Computed values

KPbBr3 (Cmcm, No. 63); DFT-LDA; calculated E_g: 2.6 eV
PdAuAg (C2, No. 5); r²SCAN; formation energy per atom: -0.1 eV/atom
SmPdP (P63/mmc, No. 194); r²SCAN; V/N: 20 Å^3/atom
BaAgBi(11-20) slab (P-6m2, No. 187), 7.3 Å film; vdW-DF2; electron work function: 3.7 eV
Sc3Ga (Pm-3m, No. 221), Si on the Ga site, 12.5% Si; vdW-DF3-opt1; N(E) within ~0.4 eV of E_F: 1.343 states/eV per atom
Cs3RbNi2Bi4 (Amm2); r²SCAN; density: 6.144 g cm⁻³; mean nearest-neighbour distance: 3.017 Å; a: 6.731 Å; unit-cell edge length b: 7.871 Å; c-axis length: 14.66 Å; average distance from Cs to its 2 nearest neighbors: 3.728 Å
La2Lu2Te2SeS (P2/m, No. 10); r²SCAN; polycrystalline transverse sound velocity: 2.028 km/s; Debye temperature Θ_D from the average sound velocity: 223.6 K
Ta2NbWC2 (P3m1); r²SCAN; N(E) within ~0.4 eV of E_F: 0.325 states/eV per atom